Calculated properties

TMS-functionalized α-cristobalite SiO₂(101) with 2.4 O-TMS and 2.4 OH per nm², F atom (bonded to B; one of 3 alike) of intact adsorbed BF3, surface coverage 0.61 nm⁻² by r2SCAN+rVV10 (remark: one of several forms of this termination) → bond length F-B 1.35 Å, height above the adsorbate-free surface's top heavy atom -0.9 Å